- Ta4Mo3 (space group C2/m, no. 12), biaxial ε_∥ = +0.5%, (001) plane: EAM (force field) volume 17 Å³ per atom
- CoAl2TeO8 (space group Cmmm): PBEsol+SOC net magnetic moment 0.1 μB per atom
- Ca3Fe2O4Cl2 (space group I4/mmm, no. 139): r2SCAN+rVV10 net magnetic moment 0.7 μB per atom
- CdPb4S4Se (space group R3m, no. 160), uniaxial strain ε = +1.5% along [11-20]: DFT (r2SCAN) calculated smallest direct gap 0.837 eV
- CsSnSbBr6 (space group P312): vdW-DF-cx formation energy -1.2 eV per atom
- Mo4SSe3Te4 (space group Cm, no. 8), shear strain of +3.6% between the [010] and [100] directions: rev-vdW-DF2 mean electron effective mass 0.59 electron masses
- Cs2TlCl5 (space group I4mm, no. 107), +1.5% [110] uniaxial strain, lateral dimensions fixed: DFT (LDA) hole mass (harmonic mean over directions) 1.614 m_e, energy relative to the unstrained cell 0.639 meV/atom, uniaxial stress, positive in tension 0.417 GPa
- CdSn4Te5 (space group I4/mmm, no. 139): PET-MAD-S 1.6 (machine-learned potential) elastic constant C44 11.28 GPa, Poisson's ratio (Hill average) 0.278, longitudinal speed of sound in a polycrystal 3.203 km/s, transverse speed of sound in a polycrystal 1.777 km/s, elastic Debye temperature 186.3 K
- MgTiAu4 (space group Cmmm, no. 65): hybrid DFT (HSE06) density of states within about 0.2 eV of the Fermi level 0.257 states/eV per atom, shear modulus (Hill average) 51.90 GPa, Young's modulus (Hill average) 138.7 GPa, Poisson's ratio (Hill average) 0.336, longitudinal speed of sound in a polycrystal 3.872 km/s, transverse speed of sound in a polycrystal 1.923 km/s
- Cd2Hg3S2Te3 (space group Imm2, no. 44): PET-OMat-S (machine-learned potential) (remark: without LO-TO splitting) highest zone-center phonon frequency 171 cm⁻¹
- C10H10AuN2Te8 (space group P-1, no. 2): rVV10 formation energy 0.2 eV per atom
- CsCrSb2S7 (space group C2, no. 5), spin spiral, turn angle 120°: PBEsol+U net magnetic moment 0.0 μB per atom
- Ti3NbFe (space group C2/m, no. 12), under 4 GPa: OFR2 density of states within about 0.2 eV of the Fermi level 0.998 states/eV per atom
- C10H4Cl5NO2S (space group P-1, no. 2), -3% [001] uniaxial strain, lateral dimensions fixed: r2SCAN+D3(BJ) energy relative to the unstrained cell 0.918 meV/atom, uniaxial stress, positive in tension -0.665 GPa
- Ca2LaYGa4Si4 (space group C2/m, no. 12): WC (remark: doubtful: it includes the strain energy of another functional's geometry) formation energy -0.6 eV per atom
- Hf3Zr3PtLi (space group R3, no. 146): DFT (r2SCAN) density 10.28 g/cm³, mean distance to the nearest neighbour 2.753 Å, lattice constant a 7.686 Å, lattice constant c 9.578 Å, mean distance from the Li site to its 12 nearest neighbours 3.072 Å